Calculations on a free-standing 2.12 nm thick (001) film of Os2Al3 [I4/mmm] (15 atomic layers, both faces Al-terminated and cut 1.26 Å above the next Os layer, 300 K, current along [010]) with RPBE on rescaled r2SCAN geometries (remark: not checked against measurements) yield a conductance per unit width in the ballistic limit of 14.3 G₀/nm, a ballistic conductance normalised to cross-sectional area of 0.514 ×10¹⁵ S/m², a bulk-normalized ballistic conductance per area of 0.957 and a conductivity ratio σ/σ_bulk assuming equal, constant relaxation times of 1.04.
Calculations on W_Si at the Si core of the 90° Shockley partial dislocation in SiC [F-43m, No. 216] (Burgers vector 1/6⟨112⟩, line along ⟨110⟩, glide plane (111), core structure: glide set, with the double-period reconstruction, one defect per 12.3 Å of line) with HSE06 on r2SCAN geometries (remark: the same calculation in r2SCAN missed its lab check in Si) yield a segregation energy to the dislocation with EF at VBM + 0.64 eV, sign chosen so that positive means attraction of 0.65 eV and a segregation energy to the dislocation with EF at VBM + 2.23 eV, sign chosen so that positive means attraction of 1.25 eV.
With r2SCAN+rVV10, we obtain for HfCp(NMe2)3 adsorbed on bare C54-TiSi2(001) (coverage 0.64 per nm², intact) (remark: partly dissociated, with a bond stretched by over 18%; the thin slab distorts; the surface is metastable, as it has a lower form; at best metastable, as a reacted form is lower in r2SCAN+rVV10) a net Bader charge of the adsorbate of -0.74 e and an adsorbate-induced work-function shift, Δφ of -0.59 eV.
Calculations on a C atom (in C4H10AlO; bonded to 3 H and C; one of 2 alike) of the adsorbed product of the step AlMe2(OiPr) → AlMe(OiPr)* + Me* on clean (111) surface of aluminum (areal coverage of 0.91 per square nanometer) with r2SCAN ΔSCF on r2SCAN+rVV10 geometries (remark: its lab check passed, but had no case like this; the product may have lower forms; the hole is probably overscreened in this small cell) yield an EB(C 1s) (EF = 0, calibrated to one experimental line) of 285.48 eV.
With binary-encounter-Bethe (BEB) theory on G0W0 levels//ωB97X-D3(BJ), we obtain for gaseous SbOF2 (name: difluorooxoantimony) (remark: not checked against measurements) an electron impact energy at maximum σ_ion of 97 eV.
With LC-ωPBE-D3(BJ)/SMD//B3LYP-D4, we obtain for the aqueous cleavage of the Si-Si bond of Si(OH)3-SiH2PH2 (a cluster model of phosphorus-doped silicon) by F⁻ (3 extra explicit H2O, [etchant] = 1 M, associative pathway) (remark: this method missed its lab check) an overall free-energy barrier ΔG‡ (25 °C, largest climb from the reactants or any earlier minimum) of 67.5 kJ/mol and a log10 of the Eyring rate constant per bond (s⁻¹) at 25 °C and 1 M etchant of 1.0.
With HSE06 hybrid DFT, we obtain for the vacancy-hydrogen pair (V_{N}–H_{i}) in c-BN (charge +1, spin 1/2, about C3v symmetry, nucleus: N with 4 B at 1.49 to 1.58 Å, 2.98 Å from the atom with the most spin, mean of 3 alike) an atomic p spin population ρp (PAW sphere) of 0.008 electrons.
With PBEsol ΔSCF on r2SCAN+rVV10 geometries, we obtain for a Br atom (bonded to 3 Co of the surface; one of 2 alike) of reacted Br2 (split into 2 × Br (on Co)) on bare Co(0001) (coverage 1.19 per nm²) (remark: not checked against measurements; other products may be lower) a Br 3d5/2 XPS BE shift (ref. Br bonded to Br in Br2 gas, adsorbate-free surface WF added) of -3.27 eV.
Calculations on an O atom (bonded to 1 In and 2 Ga at 1.84 to 2.15 Å) in amorphous mixed oxide of indium, gallium and zinc in the atomic proportions 3:2:1 (defect-free quenched configuration #8) with HSE06 on r2SCAN geometries (remark: such values missed their lab check; a learned potential made the glass) yield an electric quadrupole coupling constant C_Q of the O-17 nucleus of 5.72 MHz.
With r2SCAN with a full core hole, we obtain for an O atom (of a hydroxyl; neighbours In at 2.24 Å (which has 6 O), In at 2.25 Å (6 O), In at 2.25 Å (5 O); H at 0.977 Å; 0.98 Å from the defect) at interstitial H (charge +1; as a hydroxyl; nearest metals In at 2.8 Å, In at 2.8 Å, Ga at 2.8 Å, In at 2.9 Å and Ga at 2.9 Å) in low-density amorphous InGaZnO4 (4.75 g/cm³) (1 eV smearing, energy calibration from the experimental ZnO peak position) (remark: not checked against measurements; a learned potential made the glass) an O K-edge absorption cross section at the 1st of 2 peaks of 0.98 Mb and an O K-edge absorption cross section at the 2nd of 2 peaks of 1.36 Mb.
With rev-vdW-DF2, we obtain for the reaction tmeda* → CH3N(CH2)CH2CH2N(CH3)CH3* + H* on Al-terminated Ni2Al3(10-11) (tmeda: tetramethylethylenediamine) (remark: this method missed its lab check) a reaction barrier measured from the adsorbed reactant of 1.29 eV and a transition-state energy referenced to the vapor-phase reactant of -0.37 eV.
Calculations on near-interfacial O_i defect in an a-HfO2/a-InGa3Zn2O8 stack (inside the amorphous HfO2 film, 3.4 Å off interface 2, +2 state bonded to 2 hafnium and 1 oxygen, -2 state bonded to 3 hafnium) with r2SCAN meta-GGA (remark: one site in one model; one charge is only metastable; the glass itself may hold the carrier; includes a wider rearrangement of the stack; not converged with the cell's size; the same calculation in HSE06 missed its lab check) yield an ε(+2/+1) − E_VBM, a-InGa3Zn2O8 of -0.13 eV.